DFT results

r2SCAN+rVV10 gives the reaction O-H* + Ru(cymene)(chd) → O-Ru(chd)(cymene·H)* (Ru(cymene)(chd) = (1,3-cyclohexadiene)(p-cymene)ruthenium) on amorphous Al₂O₃ surface bearing 7.2 OH groups per nm² (1.11 nm² cell) (remark: this method missed its lab check on barriers; a lower path may exist; an approximate top, which may be no true saddle; crowded by its periodic images; one patch of a glass that a learned potential made; the slab has a lower form) a saddle-point energy relative to the isolated reactants of 0.81 eV.

rev-vdW-DF2//r2SCAN+rVV10 gives the reaction Ru(tmm)(CO)3 → Ru(tmm)(CO)2* + CO (Ru(tmm)(CO)3 = tricarbonyl(trimethylenemethane)ruthenium) at a full inhibitor layer of butanal (bound by butanal + H* → C4H9O*; 3.0 per nm²), less one molecule per cell, on hydroxylated monoclinic ZrO2(-111), with 4.5 bridging OH per nm² (1.33 nm² cell) (remark: not checked against measurements) a saddle-point energy relative to the isolated reactants of 1.08 eV, an activation energy E_a referenced to the adsorbed state of 1.86 eV, an inhibitor-induced shift in transition-state energy (inhibited minus uninhibited surface, each at its best site) of 0.15 eV, a reaction energy with the products still adsorbed, referenced to the separated reactants of 0.94 eV and a reaction energy between isolated reactants and isolated products of 0.87 eV.

rev-vdW-DF2//r2SCAN+rVV10 predicts that the reaction [C4H7O]* + Ru(EtCp)2 → EtCp* + [C4H7O]Ru(EtCp)* (Ru(EtCp)2 = bis(ethylcyclopentadienyl)ruthenium) at a full inhibitor layer of butanal (bound by butanal → C4H7O* + ½ H2; 5.6 per nm²) on bare TiN(100) (1.78 nm² cell) (remark: not checked against measurements; a structure isn't fully relaxed; from a constrained structure, not a true saddle) has a saddle-point energy relative to the isolated reactants of 7.21 eV and an activation energy E_a referenced to the adsorbed state of 7.88 eV.

rev-vdW-DF2//r2SCAN+rVV10 gives the reaction MoCl5 → MoCl4* + Cl* at a full inhibitor layer of 3-hexyne (bound by hexyne → C6H9* + ½ H2; 3.3 per nm²), less one molecule per cell, on bare (110) face of molybdenum (1.54 nm² cell) (remark: not checked against measurements; an unconfirmed saddle) a saddle-point energy relative to the isolated reactants of -4.21 eV and an activation energy E_a referenced to the adsorbed state of 0.28 eV.

rev-vdW-DF2//r2SCAN+rVV10 gives the reaction O-[C6H15Si]* + Hf(NMe2)4 → O-Hf(NMe2)3* + [C6H15Si]NMe2 (Hf(NMe2)4 = tetrakis(dimethylamido)hafnium) at a full inhibitor layer of butyl(dimethylamino)dimethylsilane (bound by SiMe2(nBu)(NMe2) + H* → SiC6H15* + C2H7N; 2.1 per nm²) on amorphous SiO₂ surface bearing 4.1 OH groups per nm² (1.45 nm² cell) (remark: not checked against measurements; from a constrained structure, not a true saddle; one patch of a glass that a learned potential made; the slab has a lower form; the true top may be higher) a saddle-point energy relative to the isolated reactants of 1.17 eV and an activation energy E_a referenced to the adsorbed state of 1.97 eV.

r2SCAN+rVV10 gives the reaction [C4H7O2]* + MoO2Cl2 → Cl* + [C4H7O2]MoO2Cl at a full inhibitor layer of butanoic acid (bound by nPrCOOH + NH2* → C4H7O2* + NH3; 4.3 per nm²) on amorphous Si3N4 with 4.3 NH2 and 4.3 NH per nm² (1.16 nm² cell) (remark: not checked against measurements; a higher saddle may lie on the way; from a constrained structure, not a true saddle; its edge-sharing tetrahedra may be unusually reactive; one patch of a glass that a learned potential made; other bonds change too; the slab has a lower form; the true top may be higher) a saddle-point energy relative to the isolated reactants of 2.37 eV and an activation energy E_a referenced to the adsorbed state of 3.34 eV.

rev-vdW-DF2//r2SCAN+rVV10 gives the reaction Ru(EtCp)2 → Ru(EtCp)* + EtCp* (Ru(EtCp)2 = bis(ethylcyclopentadienyl)ruthenium) at a full inhibitor layer of hexanethiol (bound by HexSH → C6H13S* + ½ H2; 6.1 per nm²), less one molecule per cell, on bare (111) face of copper (1.48 nm² cell) (remark: not checked against measurements; from a constrained structure, not a true saddle; the inhibitors move aside, over an unknown barrier) a saddle-point energy relative to the isolated reactants of 5.97 eV, an activation energy E_a referenced to the adsorbed state of 6.51 eV and an inhibitor-induced shift in transition-state energy (inhibited minus uninhibited surface, each at its best site) of 5.87 eV.

r2SCAN+rVV10 gives the reaction HfCl4 → HfCl3* + Cl* at a full inhibitor layer of (dimethylamino)trimethylsilane (bound by SiMe3(NMe2) → SiC5H14N* + ½ H2; 2.0 per nm²) on bare (110) face of tungsten (1.48 nm² cell) (remark: not checked against measurements; the inhibitors move aside, over an unknown barrier; the top may be a constrained point on the way into the layer) a saddle-point energy relative to the isolated reactants of -0.16 eV and an inhibitor-induced shift in transition-state energy (inhibited minus uninhibited surface, each at its best site) of 2.86 eV.

PBE0-D3(BJ) on r2SCAN+rVV10 geometries gives the reaction Si-O + HCl → Si-Cl + H-O of one molecule with one Si-O bond in amorphous SiO₂ (OH/Si = 1/6, modeled as Si₃₆O₇₅H₆) (at one 1.61 Å bond picked for a low transition state, with the attacked Si bonded to 4 O, and the leaving O to 2 Si at an angle of 140° to the bond) (remark: barely checked against measurements; the glass is a bond-switching model; probably about 0.2 eV too low, to judge by coupled cluster on molecules; the highest of 2 saddles; a higher saddle may lie on the way) an E(TS) − E(free molecule) − E(empty glass) of 0.67 eV and an E_a (from the molecule's lowest state next to the bond) of 1.13 eV.

rev-vdW-DF2//r2SCAN+rVV10 gives the reaction MoO2Cl2 → MoO2Cl* + Cl* at a full inhibitor layer of butanethiol (bound by BuSH + OH* → C4H9S* + H2O; 3.3 per nm²), less one molecule per cell, on amorphous HfO₂ surface bearing 6.7 OH groups per nm² (1.19 nm² cell) (remark: not checked against measurements; from a constrained structure, not a true saddle; one patch of a glass that a learned potential made) a saddle-point energy relative to the isolated reactants of -0.86 eV, an activation energy E_a referenced to the adsorbed state of 0.13 eV and an inhibitor-induced shift in transition-state energy (inhibited minus uninhibited surface, each at its best site) of 0.48 eV.

optB88-vdW//r2SCAN+rVV10 predicts that the reaction O-H* + Hf(NMe2)4 → O-Hf(NMe2)3* + HNMe2 (Hf(NMe2)4 = tetrakis(dimethylamido)hafnium) at a full inhibitor layer of butanethiol (bound by BuSH + OH* → C4H9S* + H2O; 5.2 per nm²), less one molecule per cell, on amorphous InGaZnO₄ surface bearing 6.9 OH groups per nm² (1.16 nm² cell) (remark: not checked against measurements; a surface atom is drawn up, over an unknown barrier; an unconfirmed saddle; one patch of a glass that a learned potential made; the slab has a lower form) has a saddle-point energy relative to the isolated reactants of 0.56 eV, an activation energy E_a referenced to the adsorbed state of 1.46 eV and an inhibitor-induced shift in transition-state energy (inhibited minus uninhibited surface, each at its best site) of 2.55 eV.

rev-vdW-DF2//r2SCAN+rVV10 gives the reaction Hf(NMe2)4 → C8H23HfN4* + H* (by C-H scission; Hf(NMe2)4 = tetrakis(dimethylamido)hafnium) at a full inhibitor layer of CF3COOH (bound by CF3COOH → C2O2F3* + ½ H2; 6.3 per nm²) on bare (0001) face of ruthenium (1.57 nm² cell) (remark: not checked against measurements; a higher saddle may lie on the way; other bonds change too; the inhibitors move aside, over an unknown barrier) a saddle-point energy relative to the isolated reactants of 2.71 eV and an inhibitor-induced shift in transition-state energy (inhibited minus uninhibited surface, each at its best site) of 5.55 eV.

r2SCAN on r2SCAN+rVV10 geometries predicts that the reaction Si-Si + NH3 → Si-NH2 + H-Si of one molecule with one Si-Si bond in hydrogenated amorphous SiC with 42 atomic percent hydrogen (simulated as Si₄₀C₄₄H₆₀) (lowest found in a search over such bonds) (remark: barely checked against measurements; the glass is a bond-switching model; probably about 0.2 eV too low, to judge by coupled cluster on molecules) has an E(TS) − E(free molecule) − E(empty glass) of 1.69 eV.

r2SCAN+rVV10 gives the reaction Si-O + NH3 → Si-NH2 + H-O of one molecule with one Si-O bond in a-Si₂N₂O (at one 1.61 Å bond picked as typical, with the attacked Si bonded to 3 O and 1 N, and the leaving O to 2 Si at an angle of 122° to the bond) (remark: barely checked against measurements; a learned potential made the glass; probably about 0.2 eV too low, to judge by coupled cluster on molecules; the attacked bond doesn't fully break) an E(TS) − E(free molecule) − E(empty glass) of 2.95 eV.

rev-vdW-DF2//r2SCAN+rVV10 gives the reaction O-H* + Ru(EtCp)2 → O-Ru(EtCp)* + EtCpH (Ru(EtCp)2 = bis(ethylcyclopentadienyl)ruthenium) at a full inhibitor layer of (dimethylamino)trimethylsilane (bound by SiMe3(NMe2) + H* → SiC3H9* + C2H7N; 2.5 per nm²), less one molecule per cell, on disordered RuO₂ layer on Ru(0001), with 3.8 OH per nm² (a model of ruthenium's native oxide) (1.57 nm² cell) (remark: not checked against measurements; an unconfirmed saddle; its electronic state is in doubt; one patch of a glass that a learned potential made) a saddle-point energy relative to the isolated reactants of 1.78 eV, an activation energy E_a referenced to the adsorbed state of 2.54 eV and an inhibitor-induced shift in transition-state energy (inhibited minus uninhibited surface, each at its best site) of 1.32 eV.

r2SCAN+rVV10 predicts that the reaction Si-O + H2O → Si-OH + H-O of one molecule with one Si-O bond in amorphous Si4O5N2 (at one 1.67 Å bond picked for a low product, with the attacked Si bonded to 3 O and 1 N, and the leaving O to 2 Si at an angle of 91° to the bond) (remark: barely checked against measurements; a learned potential made the glass; probably about 0.2 eV too low, to judge by coupled cluster on molecules; the highest of 3 saddles) has an E(TS) − E(free molecule) − E(empty glass) of 0.42 eV and an E_a (from the molecule's lowest state next to the bond) of 1.12 eV.